Simulation summary

Co2 Cu3 (001) in Immm, 12.6 Å slab | DFT (PBEsol) | mean distance to the nearest neighbour: 2.431 Å | distance between the film's outermost nuclei: 11.22 Å | shortest distance between two atoms: 2.408 Å
dhcp Al (0001), 7.0 Å slab | DFT (PBEsol) | mean distance to the nearest neighbour: 2.834 Å | distance between the film's outermost nuclei: 4.643 Å | shortest distance between two atoms: 2.834 Å
orthorhombic BaCl2 (001), 18.7 Å slab | DFT (PBEsol) | mean distance to the nearest neighbour: 3.054 Å | distance between the film's outermost nuclei: 17.27 Å | shortest distance between two atoms: 3.004 Å
Ge1 Se2 Sn1 in Pmc21, 2D slab, layer count 3 | rev-vdW-DF2 | mean distance to the nearest neighbour: 2.640 Å | height between the outermost atoms: 14.10 Å | mean spacing of the layers: 5.636 Å
InGaPAs in P3m1, (11-20) surface, 8.1 Å film | DFT (PBEsol) | mean distance to the nearest neighbour: 2.422 Å | distance between the film's outermost nuclei: 7.013 Å | shortest distance between two atoms: 2.327 Å
orthorhombic SnS (110) in Pnma, 9.5 Å slab | DFT (PBE) | mean distance to the nearest neighbour: 2.556 Å | distance between the film's outermost nuclei: 8.193 Å | shortest distance between two atoms: 2.460 Å
Nb1 Si2, (0001)-oriented slab, thickness ≈ 9 Å, Ta substituted for the outermost Nb | DFT (PBEsol) | mean distance to the nearest neighbour: 2.580 Å | height between the outermost atoms: 6.700 Å | distance from a replaced site to the nearest atom of the rest of the film: 2.536 Å
Mo1 N2 Zr1 (11-20) in P-6m2, 4.5 Å slab | DFT (PBE) | mean distance to the nearest neighbour: 2.057 Å | distance between the film's outermost nuclei: 3.049 Å | shortest distance between two atoms: 2.028 Å
δ-CsPbI3 in Pnma, (010) surface, 7.1 Å film | DFT (PBEsol) | mean distance to the nearest neighbour: 3.198 Å | distance between the film's outermost nuclei: 7.146 Å | shortest distance between two atoms: 2.949 Å
Hg4 Mg1 S5 (11-20) in R3m, 8.4 Å slab | DFT (PBE) | mean distance to the nearest neighbour: 2.483 Å | distance between the film's outermost nuclei: 6.822 Å | shortest distance between two atoms: 2.407 Å
RhB in P63/mmc, (10-10) surface, 11.6 Å film | DFT (PBEsol) | mean distance to the nearest neighbour: 2.085 Å | distance between the film's outermost nuclei: 10.50 Å | shortest distance between two atoms: 1.962 Å
scotlandite (PbSO3), (010) face, 5.3 Å slab | DFT (PBEsol) | mean distance to the nearest neighbour: 1.706 Å | distance between the film's outermost nuclei: 4.800 Å | shortest distance between two atoms: 1.490 Å